First-principles data

| compound | symmetry | system | method | remark | result |
|---|---|---|---|---|---|
| PdSn$_{3}$ | #64 | +1% biaxial strain in the (100) plane | DFT-r2SCAN | - | longest center-to-vertex distance in the Pd coordination polyhedron 2.945 Å; out-of-plane strain ε$_{⊥}$ for the (100) orientation -0.841 % |
| ScHfPb | P4/nmm | - | DFT-r2SCAN | - | enthalpy of formation -0.41 eV/atom |
| InSb$_{3}$S$_{3}$Te$_{3}$ | #6 | - | r2SCAN+D3(BJ) | - | enthalpy of formation -0.29 eV/atom |
| CS2 | R-3c | - | MACE-MPA-0+D3(BJ) (machine-learned potential) | doubtful: it relaxed to a cell whose proportions differ from the given one's by over 8% | atomic volume 26.1 Å^3/atom |
| Ag$_{3}$AuHg$_{2}$O$_{8}$ | #2 | +2% uniaxial strain along [100] | DFT-r2SCAN | - | strain energy per atom 1.335 meV atom⁻¹; uniaxial normal stress (compression negative) 1.778 GPa |
| Cu5Sn | R32 | +2.25% shear strain between [1-100] and [0001] | SCAN+rVV10 | - | DOS within ~0.2 eV of E$_{F}$ 0.276 states/eV per atom |
| HfSn3S6Se2 | P3m1 | - | r2SCAN+D3(BJ) | - | enthalpy of formation -0.86 eV/atom |
| IrPb$_{2}$ | #225 | - | DFT-HSE06 | doubtful: it includes the strain energy of another functional's geometry | enthalpy of formation 0.07 eV/atom |
| Ni$_{2}$AgCuSn$_{4}$ | #164 | - | v2-sregTM | - | theoretical band gap 0.00 eV |
| Ag3AuIn5Sn3 | Cm | - | DFT-HSE06 | - | DOS within ~0.4 eV of E$_{F}$ 0.325 states/eV per atom |
| Cu$_{6}$Al | #148 | - | DFT-PBEsol | - | atomic volume 11.8 Å^3/atom |
| Nb$_{2}$Mo$_{3}$Se$_{10}$ | #8 | at 1 GPa | r2SCAN+D3(BJ) | - | atomic volume 20.5 Å^3/atom |
| AlGaNAs | #25 | Pmm2 order with 67% unlike pairs | DFT-HSE06 | - | theoretical band gap 0.00 eV |
| Hf$_{2}$Ni$_{12}$Si$_{7}$ | #147 | - | MACE-MPA-0 (machine-learned potential) | - | atomic volume 12.5 Å^3/atom |
| In$_{7}$Te$_{10}$ | #155 | - | DFT-r2SCAN | - | theoretical lowest direct band-gap energy E$_{dir}$ 1.361 eV |
| Fe3CoN4 | P-43m | +0.5% biaxial strain in the (001) plane | PET-OMat-S (machine-learned potential) | - | atomic volume 9.5 Å^3/atom |